When C2H2AgN3 [P-1] is calculated with r²SCAN+rVV10, the electron band mass is 0.76 m_0.
When AlCl5 [Cm] is calculated with r²SCAN+rVV10, the electron band mass is 1.10 m_0.
When YMn2S4 [P-1, triclinic] is calculated with r²SCAN, the electron band mass is 2.00 m_0.
We ran r²SCAN on Cs3AmF8 [I4/mmm, tetragonal] and found that its electron band mass is 39.00 m_0.
We ran r²SCAN on Ba2La4CuPtO10 [Cmmm, orthorhombic] and found that its electron band mass is 26.00 m_0.
We ran r²SCAN+rVV10 on PbPaUS6 [P-31c, trigonal] and found that its electron band mass is 30.00 m_0.
When La6N3S4Br [Pnma] is calculated with r²SCAN, the electron band mass is 1.90 m_0.
When NbBr5 [P-1] is calculated with r²SCAN+rVV10, the electron band mass is 5.00 m_0.
When BaSnRuO6 [P-31c, trigonal] is calculated with r²SCAN, the electron band mass is 7.90 m_0.
We ran r²SCAN+rVV10 on PbYSbI2 [P3m1, trigonal] and found that its electron band mass is 0.74 m_0.
We ran r²SCAN+U on BaMoF6 [P-1, triclinic] and found that its electron band mass is 12.00 m_0.
We ran r²SCAN on Zr2ON2 [Cm] and found that its electron band mass is 1.50 m_0.